* Sc2Zn15In2 [R-3m]: r²SCAN unscreened Drude ħω_p 4.30 eV, lowest of the three principal unscreened plasma energies 4.02 eV, lowest volume plasmon energy E<sub>p</sub> 12.54 eV, solar-weighted absorptance of an optically thick sample 35 %, luminous transmittance T<sub>lum</sub> for a 10 nm thin film 10 %, spectral extent of optical hyperbolicity 0.00 eV
* orthorhombic Zr<sub>3</sub>Ir<sub>2</sub>Cu [Cmmm, orthorhombic]: r²SCAN unscreened Drude ħω_p 4.56 eV, lowest of the three principal unscreened plasma energies 4.30 eV, lowest volume plasmon energy E<sub>p</sub> 13.85 eV, plasmonic quality factor −ε<sub>1</sub>/ε<sub>2</sub> at 633 nm 0.50, solar-weighted absorptance of an optically thick sample 40 %, luminous transmittance T<sub>lum</sub> for a 10 nm thin film 40 %
* BaAu8Zn4 [I4/mmm]: r²SCAN unscreened Drude ħω_p 5.38 eV, lowest of the three principal unscreened plasma energies 4.93 eV, plasmonic quality factor −ε<sub>1</sub>/ε<sub>2</sub> at 633 nm 1.2, solar-weighted absorptance of an optically thick sample 24 %, luminous transmittance T<sub>lum</sub> for a 10 nm thin film 29 %, spectral extent of optical hyperbolicity 0.00 eV
* orthorhombic Fe<sub>3</sub>Ni<sub>4</sub>Zn [Pmmm, orthorhombic]: r²SCAN unscreened Drude ħω_p 5.69 eV, lowest of the three principal unscreened plasma energies 5.11 eV, lowest volume plasmon energy E<sub>p</sub> 11.77 eV, plasmonic quality factor −ε<sub>1</sub>/ε<sub>2</sub> at 633 nm 0.25, solar-weighted absorptance of an optically thick sample 34 %, luminous transmittance T<sub>lum</sub> for a 10 nm thin film 20 %
* tetragonal La<sub>4</sub>Pd [I4/m, tetragonal]: r²SCAN unscreened Drude ħω_p 2.93 eV, lowest volume plasmon energy E<sub>p</sub> 10.53 eV, plasmonic quality factor −ε<sub>1</sub>/ε<sub>2</sub> at 633 nm 0.46, solar-weighted absorptance of an optically thick sample 36 %, luminous transmittance T<sub>lum</sub> for a 10 nm thin film 24 %, spectral extent of optical hyperbolicity 0.00 eV
* monoclinic La<sub>2</sub>MgPt<sub>2</sub>Al<sub>3</sub> [Cm, monoclinic]: r²SCAN unscreened Drude ħω_p 3.32 eV, lowest of the three principal unscreened plasma energies 2.76 eV, lowest volume plasmon energy E<sub>p</sub> 13.24 eV, plasmonic quality factor −ε<sub>1</sub>/ε<sub>2</sub> at 633 nm 0.16, solar-weighted absorptance of an optically thick sample 42 %, luminous transmittance T<sub>lum</sub> for a 10 nm thin film 26 %
* tetragonal KPb<sub>2</sub>Cl<sub>6</sub> [P4<sub>2</sub>/mnm, tetragonal]: r2SCAN+rVV10 unscreened Drude ħω_p 1.56 eV, lowest of the three principal unscreened plasma energies 0.52 eV, lowest volume plasmon energy E<sub>p</sub> 0.94 eV, threshold photon energy ħω_ib for interband absorption 1.79 eV, energy width of the transparent range above the plasmon 0.85 eV, solar-weighted absorptance of an optically thick sample 87 %
* hexagonal BaY<sub>2</sub>Ga<sub>6</sub> [P6/mmm, hexagonal]: r²SCAN unscreened Drude ħω_p 3.39 eV, lowest of the three principal unscreened plasma energies 3.05 eV, lowest volume plasmon energy E<sub>p</sub> 12.53 eV, plasmonic quality factor −ε<sub>1</sub>/ε<sub>2</sub> at 633 nm 0.06, solar-weighted absorptance of an optically thick sample 52 %, luminous transmittance T<sub>lum</sub> for a 10 nm thin film 36 %
* monoclinic La<sub>6</sub>As<sub>2</sub>PTe<sub>3</sub> [C2/m, monoclinic]: r2SCAN+rVV10 unscreened Drude ħω_p 3.09 eV, lowest of the three principal unscreened plasma energies 2.64 eV, lowest volume plasmon energy E<sub>p</sub> 1.41 eV, energy width of the transparent range above the plasmon 0.43 eV, solar-weighted absorptance of an optically thick sample 64 %, luminous transmittance T<sub>lum</sub> for a 10 nm thin film 62 %
* tetragonal Ba<sub>2</sub>AgZn<sub>3</sub>Sn<sub>4</sub> [P-4m2, tetragonal]: r²SCAN unscreened Drude ħω_p 3.81 eV, lowest of the three principal unscreened plasma energies 3.10 eV, lowest volume plasmon energy E<sub>p</sub> 11.10 eV, solar-weighted absorptance of an optically thick sample 42 %, luminous transmittance T<sub>lum</sub> for a 10 nm thin film 23 %, spectral extent of optical hyperbolicity 0.09 eV
* Nb6Mo5Zn [Immm]: r²SCAN unscreened Drude ħω_p 4.71 eV, lowest of the three principal unscreened plasma energies 4.36 eV, lowest volume plasmon energy E<sub>p</sub> 11.78 eV, plasmonic quality factor −ε<sub>1</sub>/ε<sub>2</sub> at 633 nm 0.16, solar-weighted absorptance of an optically thick sample 34 %, luminous transmittance T<sub>lum</sub> for a 10 nm thin film 15 %
* SrCaPd2 [Fm-3m]: r²SCAN unscreened Drude ħω_p 3.96 eV, lowest volume plasmon energy E<sub>p</sub> 9.53 eV, plasmonic quality factor −ε<sub>1</sub>/ε<sub>2</sub> at 633 nm 1.0, solar-weighted absorptance of an optically thick sample 37 %, luminous transmittance T<sub>lum</sub> for a 10 nm thin film 43 %, mean interband ε″ (800–2500 nm) 34
* MgHfRh2 [P4/mmm, No. 123]: r²SCAN unscreened Drude ħω_p 2.90 eV, lowest of the three principal unscreened plasma energies 2.79 eV, lowest volume plasmon energy E<sub>p</sub> 14.61 eV, plasmonic quality factor −ε<sub>1</sub>/ε<sub>2</sub> at 633 nm 0.06, solar-weighted absorptance of an optically thick sample 43 %, luminous transmittance T<sub>lum</sub> for a 10 nm thin film 26 %
* TiCu5Sn2 [P4/mmm]: r²SCAN unscreened Drude ħω_p 4.60 eV, lowest of the three principal unscreened plasma energies 3.69 eV, lowest volume plasmon energy E<sub>p</sub> 14.56 eV, plasmonic quality factor −ε<sub>1</sub>/ε<sub>2</sub> at 633 nm 0.01, solar-weighted absorptance of an optically thick sample 41 %, luminous transmittance T<sub>lum</sub> for a 10 nm thin film 18 %
* orthorhombic Sc<sub>8</sub>Ru<sub>2</sub>Pt [Imm2, orthorhombic]: r²SCAN unscreened Drude ħω_p 1.73 eV, lowest of the three principal unscreened plasma energies 1.20 eV, lowest volume plasmon energy E<sub>p</sub> 12.28 eV, solar-weighted absorptance of an optically thick sample 49 %, luminous transmittance T<sub>lum</sub> for a 10 nm thin film 25 %, spectral extent of optical hyperbolicity 0.00 eV
* tetragonal Ba<sub>4</sub>Zn<sub>4</sub>N [I4/mmm, tetragonal]: r²SCAN unscreened Drude ħω_p 4.03 eV, lowest of the three principal unscreened plasma energies 3.83 eV, lowest volume plasmon energy E<sub>p</sub> 8.91 eV, plasmonic quality factor −ε<sub>1</sub>/ε<sub>2</sub> at 633 nm 0.12, solar-weighted absorptance of an optically thick sample 49 %, luminous transmittance T<sub>lum</sub> for a 10 nm thin film 51 %
* orthorhombic CaAgZn<sub>10</sub> [Pmmm, orthorhombic]: r²SCAN unscreened Drude ħω_p 5.74 eV, lowest of the three principal unscreened plasma energies 5.09 eV, lowest volume plasmon energy E<sub>p</sub> 11.21 eV, plasmonic quality factor −ε<sub>1</sub>/ε<sub>2</sub> at 633 nm 0.46, solar-weighted absorptance of an optically thick sample 27 %, luminous transmittance T<sub>lum</sub> for a 10 nm thin film 17 %
* monoclinic Pt<sub>3</sub>Cu<sub>2</sub>Zn<sub>4</sub> [C2/m, monoclinic]: r²SCAN unscreened Drude ħω_p 6.55 eV, lowest of the three principal unscreened plasma energies 5.72 eV, lowest volume plasmon energy E<sub>p</sub> 14.92 eV, plasmonic quality factor −ε<sub>1</sub>/ε<sub>2</sub> at 633 nm 0.84, solar-weighted absorptance of an optically thick sample 29 %, luminous transmittance T<sub>lum</sub> for a 10 nm thin film 32 %
* tetragonal MgHf<sub>2</sub>Mo [P4/mmm, tetragonal]: r²SCAN unscreened Drude ħω_p 3.79 eV, lowest of the three principal unscreened plasma energies 3.45 eV, lowest volume plasmon energy E<sub>p</sub> 14.19 eV, solar-weighted absorptance of an optically thick sample 46 %, luminous transmittance T<sub>lum</sub> for a 10 nm thin film 26 %, spectral extent of optical hyperbolicity 0.00 eV
* cubic Pa<sub>3</sub>PuO<sub>8</sub> [Pm-3m, cubic]: r2SCAN+U unscreened Drude ħω_p 1.35 eV, lowest volume plasmon energy E<sub>p</sub> 12.54 eV, solar-weighted absorptance of an optically thick sample 80 %, luminous transmittance T<sub>lum</sub> for a 10 nm thin film 82 %, mean interband ε″ (800–2500 nm) 6.7
* tetragonal AuAlSn [P4/nmm, tetragonal]: r²SCAN unscreened Drude ħω_p 8.03 eV, lowest of the three principal unscreened plasma energies 6.05 eV, lowest volume plasmon energy E<sub>p</sub> 14.80 eV, plasmonic quality factor −ε<sub>1</sub>/ε<sub>2</sub> at 633 nm 0.74, solar-weighted absorptance of an optically thick sample 23 %, luminous transmittance T<sub>lum</sub> for a 10 nm thin film 14 %
* orthorhombic Y<sub>2</sub>NiGe<sub>6</sub> [Amm2, orthorhombic]: r²SCAN unscreened Drude ħω_p 4.09 eV, lowest of the three principal unscreened plasma energies 2.31 eV, lowest volume plasmon energy E<sub>p</sub> 16.06 eV, plasmonic quality factor −ε<sub>1</sub>/ε<sub>2</sub> at 633 nm 0.03, solar-weighted absorptance of an optically thick sample 40 %, luminous transmittance T<sub>lum</sub> for a 10 nm thin film 22 %
* SrNi2Ga5 [Immm]: r²SCAN unscreened Drude ħω_p 4.77 eV, lowest of the three principal unscreened plasma energies 4.19 eV, lowest volume plasmon energy E<sub>p</sub> 13.62 eV, plasmonic quality factor −ε<sub>1</sub>/ε<sub>2</sub> at 633 nm 0.44, solar-weighted absorptance of an optically thick sample 37 %, luminous transmittance T<sub>lum</sub> for a 10 nm thin film 28 %
* tetragonal ordered PdIn<sub>0.5</sub>Ga<sub>0.5</sub> [P4/mmm, tetragonal]: r²SCAN unscreened Drude ħω_p 7.35 eV, lowest of the three principal unscreened plasma energies 6.83 eV, lowest volume plasmon energy E<sub>p</sub> 12.53 eV, plasmonic quality factor −ε<sub>1</sub>/ε<sub>2</sub> at 633 nm 0.28, solar-weighted absorptance of an optically thick sample 33 %, luminous transmittance T<sub>lum</sub> for a 10 nm thin film 35 %